HSE06 hybrid DFT predicts that an InPdBa(110) slab in P213, No. 198 (10.1 Å thick) (remark: doubtful: it includes the strain energy of another functional's geometry) has a surface energy σ of 0.57 J/m2. HSE06 hybrid DFT gives the (11-20) surface of Co2NiCu3 in P3m1 (3.7 Å film) (remark: doubtful: it includes the strain energy of another functional's geometry) a surface energy σ of 1.58 J/m2. r2SCAN meta-GGA gives a NiNb8(110) slab in I4/mmm, No. 139 (20.3 Å thick) a surface energy σ of 2.46 J/m2. WC gives a ScSbTe3(010) slab in Pnma, No. 62 (6.3 Å thick) (remark: doubtful: it includes the strain energy of another functional's geometry) a surface energy σ of 0.59 J/m2. optB88-vdW predicts that an ordered Zr0.75Ti0.25N(100) slab in I4/mmm, No. 139 (11.2 Å thick) (remark: doubtful: it includes the strain energy of another functional's geometry) has a surface energy σ of 1.66 J/m2. HSE06 hybrid DFT predicts that a Rh3Y2Mg(10-10) slab in P-3m1, No. 164 (8.1 Å thick) (remark: doubtful: it includes the strain energy of another functional's geometry) has a surface energy σ of 1.58 J/m2. PET-OMat-S (machine-learned potential) gives an Au3Sr(11-20) slab in R-3m, No. 166 (4.7 Å thick) a surface energy σ of 0.61 J/m2. r2SCAN meta-GGA gives a LaCaPTe(11-20) slab in R3m, No. 160 (19.5 Å thick) a surface energy σ of 0.94 J/m2. HSE06 hybrid DFT gives an AuGeP2(110) slab in I-42d, No. 122 (7.8 Å thick) (remark: doubtful: it includes the strain energy of another functional's geometry) a surface energy σ of 0.48 J/m2. PET-OMAD-S (machine-learned potential) predicts that a Pt3Si(001) slab in Pnma, No. 62 (5.5 Å thick) has a surface energy σ of 1.90 J/m2. PET-OMat-S (machine-learned potential) gives a Ni2Pt(010) slab in C2/m, No. 12 (3.7 Å thick) a surface energy σ of 2.11 J/m2. DFT (PBEsol) gives the (11-20) surface of VHfNbC3 in P3m1 (7.8 Å film) a surface energy σ of 3.44 J/m2.